| Formula | Space group | Case | Method | Remark | Result |
|---|---|---|---|---|---|
| xifengite (Fe₅Si₃) | - | point defect Pt_Fe (15-fold site), site fraction 1/20 | PET-OMat-S (machine-learned potential) | - | substitution energy -0.31 eV |
| rhombohedral CaC₆ | - | - | PBEsol | - | volume 10.3 Å³ per atom |
| ordered Ga₀.₇₅Al₀.₂₅P₀.₂₅As₀.₇₅ | Pc | neutral point defect Gaᵢ, supercell size: 32 atoms | r2SCAN | - | largest shift of a host atom 1.344 Å |
| Mg₃ZrCu₄ | R3̄m | (101̄0)-oriented surface, t_film = 3.8 Å | HSE06 | doubtful: it includes the strain energy of another functional's geometry | surface energy 1.38 J/m² |
| Ta2Mo | P-3m1 | neutral Ta-on-Mo antisite, 36-atom cell | r2SCAN+SOC | - | density of states within about 0.4 eV of the Fermi level 0.967 states/eV per atom |
| Zr3GeO8 | Fmm2 | H substituting for O (4-fold site), 1 in 16 | TM | - | net spin moment of the cell 1 μB; largest spin moment on one atom 0.243 μB |
| Al5P2Sb3 | I-4m2 | - | PBEsol | - | elastic constant C13 48.48 GPa; elastic constant C33 93.78 GPa; elastic constant C44 42.33 GPa; Poisson's ratio (Hill average) 0.276; Vickers hardness (empirical estimate) 5.114 GPa; longitudinal speed of sound in a polycrystal 5.455 km/s |
| CaLa₅ | P4/mmm | - | OFR2 | doubtful: it includes the strain energy of another functional's geometry | formation energy 0.02 eV per atom |